{"compound": "2H-tungsten(IV) telluride", "system": "point defect I_{Te}, 1 in 16", "method": "DFT (LDA)", "remark": "doubtful: it includes the strain energy of another functional's geometry", "ΔE_sub [eV]": 0.33}
{"compound": "Ba2Cu2O3", "system": "(100) film, about 13 Å thick (on the ordered crystal's own axes), with Ca for the outermost Ba", "method": "DFT (PBEsol)", "IP [eV]": 4.00}
{"compound": "Ti₄Mo₃", "space_group": "C2/m", "method": "PET-OMat-S (machine-learned potential)", "atomic volume [Å³ per atom]": 16.2}
{"compound": "Tl2ZnF4", "space_group": "I4/mmm", "system": "(100) surface, 6.2 Å film", "method": "DFT (r2SCAN)", "calculated direct gap Eg,dir [eV]": 3.376}